Simulation summary

When the (100) surface of monoclinic B2CMn2Y2 (C2/m) (terminated by Y over C) is calculated with DFT-r2SCAN, the work function Φ is 3.02 eV.
When the (110) surface of YCrO4F (C2/m) (ending in F over O, from the bulk band edges) is calculated with DFT-r2SCAN, the E_vac − E_VBM is 9.12 eV.
We ran r2SCAN+rVV10 with HSE06 band edges on a vacancy on the zirconium sublattice in tetragonal OTeZr (P4/nmm) (in the growth regime where the defect forms most readily) and found that its formation energy at the VBM for charge state -4 is 5.09 eV.
We ran DFT-r2SCAN on a neutral vacancy on the lanthanum sublattice in orthorhombic GaLaPd (Pnma) (under lanthanum-rich conditions) and found that its energy of formation is 2.64 eV.